Calculated properties

Y6InBiCO (F-43m) was studied in HSE06, where its isotropic aggregate VP equals 4.837 km s⁻¹, its speed of sound (shear waves, polycrystal) equals 2.828 km s⁻¹ and its elastic-constant Debye temperature TD equals 330.1 K.

Within PET-OMAD-S (machine-learned potential), A15 V3Pd (Pm-3n) is found to have an isotropic aggregate VP of 6.370 km s⁻¹, a speed of sound (shear waves, polycrystal) of 3.330 km s⁻¹ and an elastic-constant Debye temperature TD of 467.2 K.

Mg2AgSb (Fm-3m) was studied in PBEsol, where its isotropic aggregate VP equals 3.954 km s⁻¹, its speed of sound (shear waves, polycrystal) equals 1.984 km s⁻¹ and its elastic-constant Debye temperature TD equals 240.6 K.

TaFeCoSi (F-43m) was studied in PET-OMat-S (machine-learned potential), where its isotropic aggregate VP equals 5.931 km s⁻¹, its speed of sound (shear waves, polycrystal) equals 3.231 km s⁻¹ and its elastic-constant Debye temperature TD equals 460.8 K.

Within PET-OMAD-S (machine-learned potential), CaZn3O4 (P-43m) is found to have an isotropic aggregate VP of 5.758 km s⁻¹, a speed of sound (shear waves, polycrystal) of 2.415 km s⁻¹ and an elastic-constant Debye temperature TD of 346.5 K.

LaGa2Cu3O6 (C2/m) was studied in PBEsol (remark: doubtful: it relaxed to a cell whose proportions differ from the given one's by over 8%), where its isotropic aggregate VP equals 5.663 km s⁻¹, its speed of sound (shear waves, polycrystal) equals 2.692 km s⁻¹ and its elastic-constant Debye temperature TD equals 385.3 K.

CuNiP (F-43m) was studied in PET-OMat-S (machine-learned potential), where its isotropic aggregate VP equals 5.673 km s⁻¹, its speed of sound (shear waves, polycrystal) equals 2.728 km s⁻¹ and its elastic-constant Debye temperature TD equals 390.5 K.

BN (F-43m) was studied in PBEsol, where its isotropic aggregate VP equals 16.06 km s⁻¹, its speed of sound (shear waves, polycrystal) equals 10.52 km s⁻¹ and its elastic-constant Debye temperature TD equals 1902 K. In experiments on it, the longitudinal speed of sound is 16420 m/s (zinc blende, average calculated from measured elastic moduli), the transverse speed of sound is 10780 m/s, or 10.78 km/s (zinc blende, average calculated from measured elastic moduli) and the Debye temperature is 1700 K (zincblende, derived from infrared spectrum, infrared spectroscopy).

Within MACE-MPA-0 (machine-learned potential), CuGaAl (F-43m) is found to have an isotropic aggregate VP of 4.965 km s⁻¹, a speed of sound (shear waves, polycrystal) of 2.572 km s⁻¹ and an elastic-constant Debye temperature TD of 338.1 K.

Within PBEsol, Ca2AuZn3 (Cm) is found to have an isotropic aggregate VP of 3.700 km s⁻¹, a speed of sound (shear waves, polycrystal) of 1.841 km s⁻¹ and an elastic-constant Debye temperature TD of 225.2 K.

Within vdW-DF3-opt1, Cu7Ga (Fm-3m) is found to have an isotropic aggregate VP of 5.132 km s⁻¹, a speed of sound (shear waves, polycrystal) of 2.558 km s⁻¹ and an elastic-constant Debye temperature TD of 376.6 K.

Within PBEsol, BaZnGa (Imm2) is found to have an isotropic aggregate VP of 3.001 km s⁻¹, a speed of sound (shear waves, polycrystal) of 1.698 km s⁻¹ and an elastic-constant Debye temperature TD of 193.4 K.